First-principles data

Hf5Nb3In4 [#8]; HSEsol (remark: doubtful: the cell and its end members may not have kept one structure); ΔE_mix vs. Cmcm Nb2In and Cmcm Hf2In: 17.09 meV/atom